Q: What does r2SCAN+rVV10 give for CAuClSe (space group Cmcm, orthorhombic) (biaxially strained by -1.5% in the (010) plane, cell otherwise fixed)?
A: The hole conductivity effective mass (directional harmonic mean) is 1.173 mₑ.

Q: What does r2SCAN+D3(BJ) give for ZrSnPtS₆ (space group P3m1, trigonal) ((0001) plane strained biaxially by +0.5%)?
A: The hole conductivity effective mass (directional harmonic mean) is 1.448 mₑ, the strain energy E_s is 0.595 meV/atom and the avg. in-plane stress (+ = tension) is 0.932 GPa.

Task: estimate the PBEsol result for WAg3 (space group Pm-3m).
Answer: formation energy per atom 0.95 eV/atom

Task: estimate the PBEsol result for La₂YAu₃O₆ (space group C2/m, monoclinic) (remark: doubtful).
Answer: CBM effective mass 0.42 mₑ

Task: estimate the mBEEF result for Nb3Co3Ge2Si (space group P-62m) (on the lattice of Nb3Ru3Ge2Si).
Answer: net magnetization 0.64 μB per atom

Q: What does v2-sregTM give for Fe₂PtAu₃Ir₂ (space group Pmmm, orthorhombic)?
A: The mean density of states in a window of roughly ±0.2 eV centred on E_F is 0.847 states/eV per atom, the degree of spin polarisation around E_F is -48.61 % and the maximum local spin moment is 3.220 μB.

Q: What does PET-OMat-S (machine-learned potential) give for SrMg₂Pt₄Si₄ (space group I4̄2m, tetragonal) (under 5 GPa pressure)?
A: The atomic volume is 18.1 Å³/atom.

Q: What does PET-OMat-S (machine-learned potential) give for YNiIn (space group Pnma, orthorhombic)?
A: The formation energy per atom is -0.51 eV/atom.